First-principles data

formula, case, method, remark, XPS chemical shift of Hf 4f7/2 from the substrate component [eV], "Hf 4f7/2 XPS shift due to initial-state effects, measured from the substrate's own peak [eV]", screening component of the substrate-referenced hafnium 4f7/2 binding-energy shift [eV]
bare m-HfO2(-111) surface, "surface Hf atom (bonded to 6 O, and to N of the adsorbate; 1.4 Å below the adsorbate-free surface's top heavy atom) beside intact adsorbed trisilylamine, θ = 0.76 nm⁻²", r2SCAN ΔSCF on r2SCAN+rVV10 geometries, "its lab check passed, but had no case like this; at best metastable, as a reacted form is lower; less sure for a transition metal in a compound", 0.01, 0.00, 0.01